Simulation summary

Compound & Symmetry & Functional & Electronic density of states near the Fermi level (within about 0.4 eV) [states/eV per atom] & Maximum zone-centre vibrational frequency of the computational cell [1/cm] & Energy of mixing ΔE$_{mix}$ (reference states: BaMgPdZn and BaMgPdCd, both in space group R3m) [meV/atom] \\
\hline
Ba$_3$Mg$_3$Pd$_3$Zn$_2$Cd & #8 & r2SCAN & 0.531 & 284.9 & 1.965 \\